Computed values

PdAu3 [I4/mmm], [001] axis strained uniaxially by +1.5%; PBEsol; density of states within about 0.2 eV of the Fermi level 0.326 states/eV per atom; mean Fermi velocity 9.153 10⁵ m/s; energy relative to the unstrained cell 0.569 meV/atom; uniaxial stress, positive in tension 0.740 GPa
Pt3Hg [Pm-3m]; r2SCAN; volume 16.5 Å³/atom
SnReS2Se2 [P3m1], -3% (0001) biaxial strain, out-of-plane dimension fixed; PBE+D3(BJ); density of states within about 0.4 eV of the Fermi level 0.601 states/eV per atom; energy relative to the unstrained cell 19.67 meV/atom; mean in-plane stress, positive in tension -4.748 GPa
BaGaGeH [P3m1], (11-20) biaxial strain, ε = +3%; PET-OMat-S (machine-learned potential); energy relative to the unstrained cell 10.60 meV/atom; mean in-plane stress, positive in tension 2.411 GPa